Computed values

When a C_N center (site 1 of 6) in Nb4TaTiN6 (P3m1) (16.7% C doping) is calculated with DFT (PBE), the D(E) averaged from about 0.4 eV below to about 0.4 eV above EF is 0.370 states/eV per atom. When NiPtSi2 (P4mm) is calculated with DFT (r2SCAN), the atomic volume is 13 Å3/atom. We ran DFT (PBE) on the (11-20) surface of TiCu (P-6m2) (4.1 Å film) and found that its mean nearest-neighbour (NN) spacing is 2.599 angstrom, its geometric slab thickness excluding atomic radii is 2.620 angstrom and its minimum nearest-neighbour distance is 2.519 angstrom. We ran DFT (PBEsol) on WSn3O8 (Immm) (remark: doubtful: the cell and its end members may not have kept one structure) and found that its E_mix (ref. SnO2 and WO2, both P42/mnm) is 54.93 meV/atom. When a nanosheet of BiSbS3 is calculated with DFT (PBE) (remark: doubtful), the E_vac − E_CBM is 4.6 eV. When ordered Sn2.5Ge0.5C2 (R3m) is calculated with DFT (r2SCAN), the atomic volume is 18 Å3/atom. We ran HSE06@PBE on Mg3ZnSeS3 (Amm2) and found that its calculated Eg is 1.9 eV. When an In_Tl center in TlNaO2 (R-3m) (substitution level 1/7) is calculated with DFT (PBE) (remark: doubtful: it includes the strain energy of another functional's geometry), the substitution energy is -2.2 eV. When a TiLa2MgO6(010) slab (P2_1/c) (11.1 Å slab) is calculated with PET-OMAD-S+D3(BJ) (machine-learned potential), the surface energy γ is 1.4 J m-2. When an ordered Ge0.5Si0.5O2(001) slab (P2_1) (7.1 Å slab) is calculated with PBE+D3, the IP is 8.2 eV. We ran DFT (PBE) on an Al2TaSc(100) slab (Pmn2_1) (7.6 Å slab) and found that its workfunction is 3.4 eV. We ran DFT (PBE) on a dicalcium nitride hydride(11-20) slab (P-3m1) (5.3 Å slab) and found that its E_vac − E_CBM is 1.9 eV.